Simulation summary

DFT-r2SCAN gives the (110) Th2Al surface [I4/mcm] a surface energy of 1.35 J/m². DFT-r2SCAN predicts that the (310) surface of beta-B2O3 [Cmc21] has a surface energy of 0.82 J/m². In the lab, B2O3 (phase not stated) shows a mean surface energy of 0.096 J/m² (solid). DFT-r2SCAN gives the (061) Er2Co2Sn surface [Cmmm] a surface energy of 1.35 J/m². DFT-r2SCAN predicts that the (110) Ni7PtSi8 surface [P-1] (spin-paired calculation) has a surface energy of 1.86 J/m².